DFT results

We ran GGA-PBEsol on a (11-20) slab of Ca₃S₂Se (P-6m2) (10.0 Å thick layer) and found that its calculated band-gap energy is 2.0 eV.

When a (11-20) slab of CoPtSi₄ (R-3m) (7.7 Å thick layer) is calculated with GGA-PBEsol, the γ_surf is 1.6 J/m².

When a (110) slab of Li₃Cl₂I (I4/mmm) (8.2 Å thick layer) is calculated with r²SCAN, the γ_surf is 0.0 J/m².

When ordered ZnS₀.₇₅Te₀.₂₅ (P3m1) is calculated with PET-OMat-S (machine-learned potential), the isotropic shear modulus μ (Hill approximation) is 28.32 GPa, the Hill Young's modulus EH is 73.13 GPa, the C11 is 95.24 GPa, the C12 is 40.05 GPa, the C13 is 34.76 GPa and the C33 is 116.7 GPa.

We ran r²SCAN on a neutral Sb monovacancy in Ge₂InSbTe₅ (P3m1) (36-atom cell, μi = μi(pure element)) (remark: doubtful: it includes the strain energy of another functional's geometry) and found that its ΔEf is -0.1 eV.

We ran GGA-PBE on CoVP2 (P63/mmc) and found that its C33 is 323.0 GPa and its C44 is 145.5 GPa.

We ran GGA-PBE on a neutral C monovacancy (next to 3 Si) in ordered Sn₀.₂Si₀.₈C (Imm2) (30-atom simulation cell) and found that its average outward displacement of the defect's nearest neighbors is -0.002 Å and its greatest distance moved by any host atom is 0.329 Å.

We ran GGA-PBEsol on a (010) slab of Mn₃As₂ (C2/m) (6.9 Å thick layer) and found that its density of states within about 0.2 eV of the Fermi energy is 0.787 states/eV per atom, its spin polarisation of the electronic states near the Fermi level is -6.41 % and its largest local spin magnetic moment μ_spin is 3.086 μB.

When Ba substituting for Sr in Sr2TiFeO6 (Fm-3m) (1 in 8) is calculated with GGA-PBEsol, the density of states within about 0.4 eV of the Fermi energy is 0.301 states/eV per atom, the spin polarisation of the electronic states near the Fermi level is -91.37 %, the total spin moment ms of the cell is 8 μB and the largest local spin magnetic moment μ_spin is 1.525 μB.

We ran GGA-PBEsol on a (0001) slab of SnO₂ (P3₂21) (8.4 Å thick layer) and found that its ionization energy is 7.4 eV. In the lab, SnO2 (P42/mnm) shows an ionisation energy of 8.6 eV.

When a 2D sheet of B₂CTe is calculated with GGA-PBEsol, the average nearest-neighbor distance is 1.791 Å, the thickness excluding van der Waals radii is 3.108 Å and the mean nearest-neighbour (NN) distance of tellurium for a coordination number of 3 is 2.243 Å.

We ran r²SCAN+rVV10 on a neutral O interstitial in AlSc4N5 (R-3m) (40-atom cell, from the pure elements) (remark: doubtful: it includes the strain energy of another functional's geometry) and found that its ΔEf is 0.6 eV.

When FeRhSi (P-62m) is calculated with r²SCAN, the total magnetic moment per atom is 1.0 Bohr magnetons per atom.

We ran PET-MAD-S 1.6 (machine-learned potential) on Nb4P4Se3S (C2) and found that its isotropic shear modulus μ (Hill approximation) is 66.97 GPa, its Hill Young's modulus EH is 169.8 GPa, its Γ-point frequency of the computational cell's topmost phonon branch is 344.9 1/cm, its mixing energy relative to NbPSe and NbPS in the Immm structure is 7.854 meV atom⁻¹, its νH is 0.268 and its polycrystalline longitudinal elastic wave velocity vl is 5.845 km/s.

When KScBr₄ (Cmmm) is calculated with GGA-PBE (remark: doubtful), the electron effective mass is 1.80 m_0.

When a (11-20) slab of ordered Ga₀.₅Al₀.₅P (R3m) (7.8 Å thick layer) is calculated with HSE06@PBE, the CBM depth below vacuum is 4.0 eV.

We ran PBE+D3(BJ) on a sheet of InGaSe2 (P3m1) (2 layers) and found that its cleavage energy is 0.3 J/m².

When a substitutional Co impurity at the B site in ScBSe₃ (I-4m2) ((001) biaxial strain ε∥ = -1.5% (ordered-cell indexing), 1 of 5 sublattice sites) is calculated with DFT-LDA (remark: doubtful: the average over energy may be far from the value at the Fermi level itself, and can even change the other way), the density of states within about 0.4 eV of the Fermi energy is 0.361 states/eV per atom.

When SnPbSi₂ (P3m1) is calculated with DFT-LDA, the V/N is 27 A^3/atom.

When the (100) surface of CuNbO3 (C2/m) (5.1 Å film) is calculated with GGA-PBE, the ionization energy is 6.0 eV.

We ran DFT-LDA on a (010) slab of FeNiB₂ (Pmn2₁) (15.3 Å thick layer) and found that its calculated band-gap energy is 0.0 eV.

When a 2D sheet of ordered SnSe₀.₅S₁.₅ (P-3m1) (1 monolayer) is calculated with r²SCAN+D3(BJ), the ionization energy is 6.8 eV.

We ran HSE06@PBE on a (100) slab of Ga₂AlAsSb₂ (Imm2) (8.6 Å thick layer) and found that its ionization energy is 5.0 eV.

We ran MACE-MPA-0 (machine-learned potential) on V₄Co₃Ni₅Sn₄ (P-43m) and found that its ΔHf is -0.1 eV/atom.